Rb<sub>3</sub>NiO<sub>2</sub>(O<sub>2</sub>)<sub>2</sub> [C2/c]
functional: r2SCAN+U
theoretical density: 3.40 g/cm^3
signed distance to the hull of all other phases (positive above): 33 meV/atom

Sc<sub>3</sub>CoC<sub>4</sub> [Immm]
functional: r2SCAN meta-GGA
theoretical density: 4.55 g/cm^3
signed distance to the hull of all other phases (positive above): -50 meV/atom
E<sub>coh</sub> per atom: 6.44 eV per atom
DOS at the Fermi level: 0.26 per eV per atom

LuTiGe [P4/nmm]
functional: r2SCAN meta-GGA
theoretical density: 8.22 g/cm^3
signed distance to the hull of all other phases (positive above): -53 meV/atom
E<sub>coh</sub> per atom: 5.08 eV per atom
DOS at the Fermi level: 0.40 per eV per atom

V2O3 [C2/m]
functional: r2SCAN+U
theoretical density: 3.61 g/cm^3
signed distance to the hull of all other phases (positive above): 162 meV/atom
measured: V2O3 (corundum, R-3c): density = 4.87 g/cm³ (given as specific gravity)

Na<sub>3</sub>BN<sub>2</sub> [P4<sub>2</sub>/mnm]
functional: r2SCAN meta-GGA
theoretical density: 2.17 g/cm^3
signed distance to the hull of all other phases (positive above): 26 meV/atom
E<sub>coh</sub> per atom: 3.79 eV per atom
measured: Na3BN2 (monoclinic, P21/c): density = 2.15 g/cm³ (X-ray density from lattice parameters)

Sr<sub>2</sub>SiS<sub>4</sub> [P2<sub>1</sub>]
functional: r2SCAN meta-GGA
theoretical density: 3.09 g/cm^3
signed distance to the hull of all other phases (positive above): 42 meV/atom
E<sub>coh</sub> per atom: 4.64 eV per atom
measured: Sr2SiS4 (monoclinic, P21/m): density = 3.23 g/cm³ (X-ray density)

Ru4Pt5Sb [Cmmm]
functional: r2SCAN meta-GGA
theoretical density: 16.47 g/cm^3
signed distance to the hull of all other phases (positive above): 69 meV/atom
E<sub>coh</sub> per atom: 5.67 eV per atom
DOS at the Fermi level: 0.74 per eV per atom

Na5LaSe4 [I-42d]
functional: r2SCAN+rVV10
theoretical density: 3.83 g/cm^3
E<sub>coh</sub> per atom: 3.45 eV per atom

CsSrLuCl6 [P-31c]
functional: DFT (PBE)
theoretical density: 2.89 g/cm^3
signed distance to the hull of all other phases (positive above): -4 meV/atom
E<sub>coh</sub> per atom: 4.03 eV per atom

half-Heusler LiGaSn
functional: r2SCAN meta-GGA
theoretical density: 4.98 g/cm^3
signed distance to the hull of all other phases (positive above): 63 meV/atom
E<sub>coh</sub> per atom: 2.81 eV per atom
DOS at the Fermi level: 0.03 per eV per atom

HgFe<sub>2</sub>Se<sub>4</sub> [I-4]
functional: r2SCAN+rVV10
theoretical density: 5.98 g/cm^3
E<sub>coh</sub> per atom: 3.35 eV per atom

Zr<sub>2</sub>Zn [I4/mmm]
functional: r2SCAN meta-GGA
theoretical density: 6.72 g/cm^3
signed distance to the hull of all other phases (positive above): 18 meV/atom
E<sub>coh</sub> per atom: 4.48 eV per atom
DOS at the Fermi level: 0.94 per eV per atom

Pd<sub>6</sub>Al<sub>2</sub>B [P-62m]
functional: r2SCAN meta-GGA
theoretical density: 9.60 g/cm^3
signed distance to the hull of all other phases (positive above): 37 meV/atom
E<sub>coh</sub> per atom: 4.83 eV per atom
DOS at the Fermi level: 0.35 per eV per atom

LiAlC [F-43m]
functional: r2SCAN+rVV10
theoretical density: 2.61 g/cm^3
E<sub>coh</sub> per atom: 4.57 eV per atom

ClF₄K₂Tl [P4/mmm, tetragonal]
functional: r2SCAN meta-GGA
theoretical density: 4.61 g/cm^3
E<sub>coh</sub> per atom: 3.42 eV per atom

RaCuO2 [Cmcm]
functional: r2SCAN meta-GGA
theoretical density: 7.73 g/cm^3
signed distance to the hull of all other phases (positive above): -35 meV/atom
E<sub>coh</sub> per atom: 4.51 eV per atom

P<sub>4</sub>ON<sub>6</sub> [C2]
functional: r2SCAN+rVV10
theoretical density: 2.74 g/cm^3
E<sub>coh</sub> per atom: 4.84 eV per atom

Mn2FeO5(OH) [P21]
functional: r2SCAN+U
theoretical density: 4.95 g/cm^3
signed distance to the hull of all other phases (positive above): 50 meV/atom

K<sub>2</sub>ZnO<sub>2</sub> [I4/mmm]
functional: DFT (PBE)
theoretical density: 2.77 g/cm^3
E<sub>coh</sub> per atom: 3.14 eV per atom
measured: K2ZnO2 (Ibam): density = 3.36 g/cm³ (single crystal, directly measured, not X-ray)

Li2CuSb [F-43m]
functional: r2SCAN meta-GGA
theoretical density: 5.30 g/cm^3
signed distance to the hull of all other phases (positive above): 33 meV/atom
E<sub>coh</sub> per atom: 2.87 eV per atom

Re<sub>3</sub>Ni<sub>3</sub>IrPt [P-6m2]
functional: r2SCAN meta-GGA
theoretical density: 17.57 g/cm^3
E<sub>coh</sub> per atom: 6.20 eV per atom
DOS at the Fermi level: 0.91 per eV per atom

B₃Ir₄Zn [Pmmm, orthorhombic]
functional: DFT (PBE)
theoretical density: 15.37 g/cm^3
signed distance to the hull of all other phases (positive above): -19 meV/atom
E<sub>coh</sub> per atom: 6.41 eV per atom
DOS at the Fermi level: 0.30 per eV per atom

NaAcO<sub>2</sub> [R-3m]
functional: r2SCAN meta-GGA
theoretical density: 6.93 g/cm^3
signed distance to the hull of all other phases (positive above): 42 meV/atom
E<sub>coh</sub> per atom: 5.33 eV per atom

elpasolite Cs<sub>2</sub>KCoF<sub>6</sub>
functional: r2SCAN meta-GGA
theoretical density: 4.54 g/cm^3
signed distance to the hull of all other phases (positive above): -41 meV/atom
E<sub>coh</sub> per atom: 4.01 eV per atom